Sc₃TiC₂S₂ in P3m1 / r2SCAN / field gradient Vzz (Ti) -0.28 ×10²¹ V/m² / field gradient's asymmetry (Ti) 0.00 / quadrupole coupling size (Ti) 1.66 MHz / highest NQR line (Ti) 0.357 MHz
BaSr(CN₂)Br₂ in Cm / r2SCAN / field gradient Vzz (Ba) 3.38 ×10²¹ V/m² / field gradient's asymmetry (Ba) 0.89 / quadrupole coupling size (Ba) 19.3 MHz / highest NQR line (Ba) 10.8 MHz / field gradient Vzz (Sr) 3.41 ×10²¹ V/m² / field gradient's asymmetry (Sr) 0.29
Ni₃Sn₅Sb in P2/m / r2SCAN / field gradient Vzz (Sb) 13.6 ×10²¹ V/m² / field gradient's asymmetry (Sb) 0.92 / quadrupole coupling size (Sb) 179 MHz / highest NQR line (Sb) 48.0 MHz
YRuZn in Imma / r2SCAN / field gradient Vzz (Zn) 7.14 ×10²¹ V/m² / field gradient's asymmetry (Zn) 0.92 / quadrupole coupling size (Zn) 21.1 MHz / highest NQR line (Zn) 5.65 MHz